DFT results

r2SCAN+rVV10 gives the PrOCl(001)/AgScSe₂(0001) interface, lattice match 2 a work of separation W_sep of 0.405 J/m2, a shortest interatomic distance across the interface of 2.53 Å and an interface dipole Δ of -0.606 eV.

r2SCAN+rVV10 with HSE06 band edges predicts that an YPd₃(100)/Pb₂ZrTiO₆(110) [perovskite (100)] stack (remark: this method failed a lab check: a barrier's change between two metals on one substrate) has a Schottky barrier to the valence band of 3.17 eV.

r2SCAN+rVV10 with HSE06 band edges gives BN on In2Se3-oct a conduction-band edge of BN above that of In₂Se₃-oct of 4.32 eV.

r2SCAN+rVV10 gives the CdTe(111)A/hexagonal MoTe₂(0001) interface, lattice match 2 a work of separation W_sep of 0.161 J/m2, a shortest interatomic distance across the interface of 3.61 Å and an interface dipole Δ of -0.157 eV.

r2SCAN+rVV10 with HSE06 band edges gives the Sr₃P₄(100)/Bi₄Si₃O₁₂(110) heterojunction a valence-band edge of Sr₃P₄ above that of Bi₄Si₃O₁₂ of 2.54 eV and a conduction-band edge of Sr₃P₄ above that of Bi₄Si₃O₁₂ of -0.792 eV.

HSE06 with r2SCAN's spin-orbit shift gives 1L-BiOCl/1L-In2Se3-down a calculated Eg(In₂Se₃-down) of 1.50 eV and a calculated Eg(BiOCl) of 3.51 eV.

r2SCAN+rVV10 predicts that the HfW₂(111)/Ru(0001) interface has a work of separation W_sep of 5.97 J/m2, a shortest interatomic distance across the interface of 2.65 Å and a ΔΦ (HfW₂ relative to Ru) of -0.0843 eV.

r2SCAN+rVV10 predicts that Ni(111) on LaAlO3(10−10) (rhombohedral perovskite structure) (remark: this method failed a lab check: a work of adhesion's change between two substrates) has a work of separation W_sep of 1.29 J/m2, a min(W_sep, 2γ_metal) of 1.29 J/m2 and a Young contact angle θY of 118 degrees.

r2SCAN+rVV10 with HSE06 band edges gives P43212 ZnP2(001) on C2/c BiVO4(010) a valence-band edge of ZnP₂ above that of BiVO₄ of 1.91 eV and a conduction-band edge of ZnP₂ above that of BiVO₄ of 0.900 eV.

r2SCAN+rVV10 gives the Ta₂O₅(100)/ZnTe(110) interface a work of separation W_sep of 0.277 J/m2, a shortest interatomic distance across the interface of 2.05 Å and an interface dipole Δ of 0.191 eV.

r2SCAN+rVV10 gives RuAl(110) on bixbyite-structured Y₂O₃(110) an interfacial distance of 2.14 Å.

r2SCAN+rVV10 predicts that the Au(100)/RbN₃(112) interface has a shortest interatomic distance across the interface of 2.35 Å and an interface dipole Δ of 1.64 eV.

r2SCAN with HSE06 band edges predicts that SnSr on amorphous ZrO2 (remark: a learned potential made the glass; doubtful) has a Schottky barrier to the valence band of 4.35 eV.

r2SCAN+rVV10 predicts that the Au(100)/Sc₂Si₂O₇(110) interface, lattice match 3 (remark: this method failed a lab check: work of separation) has a work of separation W_sep of 0.602 J/m2.

DFT-r2SCAN gives W₂N₃ (space group #8) an average volume per atom of 10.9 Å3/atom.

When Ni on ThO2 is measured, the work of adhesion is 1.1 J/m² (1473 K, solid metal, equilibrium particle profile). r2SCAN+rVV10 predicts that Ni(001) on ThO2(111) (fluorite structure) (remark: this method failed a lab check: a work of adhesion's change between two substrates) has a work of separation W_sep of 1.57 J/m2, a min(W_sep, 2γ_metal) of 1.57 J/m2 and a Young contact angle θY of 117 degrees.

r2SCAN+rVV10 predicts that the ScAl₃(100)/Rb₂O(111) interface, lattice match 2 has a shortest interatomic distance across the interface of 3.63 Å and an interface dipole Δ of 2.74 eV.

r2SCAN+rVV10 predicts that the MoB(001)/Au(100) interface has a work of separation W_sep of 2.74 J/m2, a shortest interatomic distance across the interface of 2.12 Å and a ΔΦ (MoB relative to Au) of -0.459 eV.

r2SCAN+rVV10 predicts that P63/mmc Zr(0001) on P63/mmc Al5C3N(0001) has a shortest interatomic distance across the interface of 2.45 Å and an interface dipole Δ of 0.846 eV.

HSE06+SOC gives the interface of InAs₀.₇₅P₀.₂₅ with InAs₀.₃₇₅P₀.₆₂₅, pseudomorphic on InAs₀.₂₅P₀.₇₅(001) a conduction-band edge of InAs₀.₃₇₅P₀.₆₂₅ above that of InAs₀.₇₅P₀.₂₅ of 0.176 eV, a valence-band edge of InAs₀.₇₅P₀.₂₅ above that of InAs₀.₃₇₅P₀.₆₂₅ of 0.206 eV, a calculated Eg(InAs₀.₇₅P₀.₂₅) of 0.564 eV and a calculated Eg(InAs₀.₃₇₅P₀.₆₂₅) of 0.945 eV.

In the lab, the interface of AlN with ZnO shows a valence band offset of 0.4 eV (in size, film, ZnO grown by plasma-enhanced MBE, XPS) and a conduction band offset of 3.3 eV (AlN's edge is the higher, film, ZnO grown by plasma-enhanced MBE, XPS). r2SCAN+rVV10 with HSE06 band edges gives the ZnO(101̄0)/AlN(101̄0) heterojunction a valence-band edge of ZnO above that of AlN of -0.379 eV and a conduction-band edge of ZnO above that of AlN of -3.50 eV.

r2SCAN+rVV10 predicts that the AuZn(100)/HfSiO₄(110) interface, lattice match 2 (remark: this method failed a lab check: work of separation) has a work of separation W_sep of 0.883 J/m2.

r2SCAN+rVV10 with HSE06 band edges gives the Al₄C₃(0001)/MgPSe₃(0001) heterojunction a valence-band edge of Al₄C₃ above that of MgPSe₃ of 2.26 eV and a conduction-band edge of Al₄C₃ above that of MgPSe₃ of 1.40 eV.

r2SCAN+rVV10 gives the Pb₂ZrTiO₆(110) [perovskite (100)]/InGaP₂(001) [zincblende (100)] interface a shortest interatomic distance across the interface of 2.15 Å.

r2SCAN+rVV10 with HSE06 band edges gives a Fe(100) contact to 1L MoSSe (Se side down) (remark: this method failed a lab check: a barrier's change between two contacts, against spectra) a Schottky barrier to the conduction band of 0.622 eV and a Schottky barrier to the valence band of 1.33 eV.

r2SCAN+rVV10 with HSE06 band edges gives the Si₂CN₄(100)/MgNb₂O₆(010) heterojunction a valence-band edge of Si₂CN₄ above that of MgNb₂O₆ of 1.32 eV and a conduction-band edge of Si₂CN₄ above that of MgNb₂O₆ of 1.90 eV.

DFT-r2SCAN gives CrSi2-type TaGe₂ a formation enthalpy of -0.20 eV/atom.

DFT-r2SCAN predicts that MnNi₇As₂ (space group #139) has a maximum atomic magnetic moment μ_max of 3.68 Bohr magnetons, a spontaneous magnetization of 0.00 T, an absolute value of the spin polarization at EF of 0.00 % and a FM stabilisation energy against the most favourable competing order of -14 meV per magnetic atom.

DFT-r2SCAN predicts that EuOsSi₂ (space group #11) has an energy liberated by reaction with solid Al of 0.48 eV per Al atom and a relative mass increase Δm/m0 for the first Al uptake step of 13.5 %.

r2SCAN+rVV10 gives Fm-3m Th(100) on Pnma Ni2Si(100) a work of separation W_sep of 3.95 J/m2, a shortest interatomic distance across the interface of 2.84 Å and a ΔΦ (Th relative to Ni₂Si) of -1.31 eV.

DFT-r2SCAN gives Tl on GaAs(001) an interface energy of 0.715 J/m2.

DFT-r2SCAN predicts that the Zr₂Si/Ge(111) interface has an interface energy of 0.300 J/m2.